Within DFT-PBEsol, the (100) surface of AlAg3 (Pmmn, no. 59) (thickness t = 6.9 Å) is found to have a WF of 4.71 eV.
Within DFT-PBE, neutral Cd_{Te} (next to 3 Ni and 3 Ti) in a sheet of TiNiCdTe4 (28-atom supercell) (remark: doubtful) is found to have a WF of 4.62 eV.
Within DFT-r2SCAN, the (110) surface of AlAgPtCo (F-43m, no. 216) (thickness t = 6.4 Å) (remark: doubtful) is found to have a WF of 4.69 eV.
Within DFT-PBE, the (001) surface of IrNbGe (Pnma, no. 62) (thickness t = 7.5 Å) is found to have a WF of 4.46 eV.
A two-dimensional (2D) nanosheet of HfSTe (P3m1, no. 156) (2-layer) was studied in vdW-DF-C09, where its WF equals 4.84 eV.
Within DFT-PBE, the (100) surface of CuSr2O2Br2 (I4/mmm, no. 139) (thickness t = 8.0 Å) is found to have a WF of 5.26 eV.
Within DFT-PBE, the (10-10) surface of HfMoP (P-62m) (6.0 Å film) is found to have a WF of 4.00 eV.
Within DFT-PBEsol, a (110) thin film of Ta (≈14 Å thick, Ta → W substitution at the outermost Ta sites) is found to have a WF of 4.81 eV.
Experimentally, TiN (Fm-3m) has a work function of 3.74 eV. Within RPBE, the (001) surface of rock salt TiN (thickness t = 12.7 Å) is found to have a WF of 2.72 eV.
Within DFT-PBE, the (100) surface of Al2GaRu2Pt (Cmmm, no. 65) (thickness t = 4.2 Å) is found to have a WF of 4.81 eV.
Within DFT-r2SCAN, the (010) surface of GaIn2Sc3N6 (C2/m, no. 12) (thickness t = 4.8 Å) is found to have a WF of 3.93 eV.
P_{Se} (next to 3 Sb) in a sheet of BiSbSe3 (1/21 substitution) was studied in BLYP+D3 (remark: doubtful), where its WF equals 5.23 eV.